First-principles data

crystal, space group, system, functional, remark, result
Li₂TlGaTe₄, "I4̄, no. 82", uniaxial strain ε = +1% along [001], r2SCAN0, -, computed minimum direct energy gap 2.519 eV
Al₂BAs₃, "I4̄m2, no. 119", external pressure of 2 GPa, r2SCANh, -, computed minimum direct energy gap 1.704 eV
Si₄C₃Ge, "I4̄2m, no. 121", "+1.6% strain along the [001] axis, no transverse cell relaxation", HSE06, -, computed minimum direct energy gap 0.906 eV
MgZnCd₅Te₇, "Cm, no. 8", external pressure of 1 GPa, HSE06, -, computed minimum direct energy gap 1.851 eV
In₂AlP₃, "Cmc2₁, no. 36", -, r2SCAN, -, computed minimum direct energy gap 1.918 eV
In4Al3Sb4As3, R3m, -, HISS+SOC, doubtful: the gap is so narrow that the bands may be crossed or inverted, computed minimum direct energy gap 0.141 eV
Na2GeN2, I4/mmm, -0.75% biaxial strain in the (100) plane, HSE06, -, computed minimum direct energy gap 1.649 eV; elastic strain energy 0.732 meV per atom; mean in-plane normal stress in the tension-positive convention -0.959 GPa
BeCN₂, "I4̄m2, no. 119", +3% isotropic strain within the (001) plane, HSE06, -, computed minimum direct energy gap 5.520 eV
Au₂S (digold sulfide), "Pn3̄m, no. 224", external pressure of 4 GPa, HSE06, -, computed minimum direct energy gap 2.754 eV
Cs₂HfCl₄Br₂, "C2/m, no. 12", -, M11, -, computed minimum direct energy gap 10.27 eV
Al₄PAs₃, "Amm2, no. 38", -, SCAN, -, computed minimum direct energy gap 1.725 eV
ZrSn₂Se₆, "C2/m, no. 12", -, HISS, -, computed minimum direct energy gap 1.344 eV
NaLiZn₂I₆, "Cm, no. 8", -, r2SCAN0, -, computed minimum direct energy gap 4.553 eV
GaPTe₂Se₂, "P1, no. 1", -, HISS, -, computed minimum direct energy gap 2.279 eV
YLuO3, Pnma, "+4.5% biaxial strain in the (001) plane, other dimensions held", HSE06, -, computed minimum direct energy gap 5.540 eV
BaScLiSSe₂, "Cmcm, no. 63", +1% isotropic strain within the (100) plane, HSE06, -, computed minimum direct energy gap 2.413 eV; elastic strain energy 1.542 meV per atom; mean in-plane normal stress in the tension-positive convention 1.044 GPa